Simulation summary

With DFT (PBEsol), we obtain for a single Cu adatom on W(110) with Cr in a quarter of its top layer (remark: the added element's arrangement is assumed) a d(ad–Cr), shortest, most stable site of 2.37 Å, a Δz from the clean surface's topmost atom, at the most stable binding site of 1.72 Å, a Bader charge in the most favourable adsorption site of -0.27 e and a Hirshfeld spin moment (absolute value) of the adsorbed atom at its global-minimum adsorption site of 0.00 μ_B.